DFT results

Formula, Case, Theory, Remark, ¹⁷O QCC (C_Q) [MHz]
amorphous-phase InGaZnO4, "O atom (bonded to 2 In, 1 Ga and 1 Zn; 3.63 Å from the defect) at an O vacancy (charge +2; the missing O was bonded to 3 In and 1 Zn; nearest metals In at 2.2 Å, In at 2.4 Å, Zn at 2.5 Å, In at 2.5 Å and Zn at 3.1 Å)", LAK on r2SCAN geometries, such values missed their lab check; a learned potential made the glass, -2.79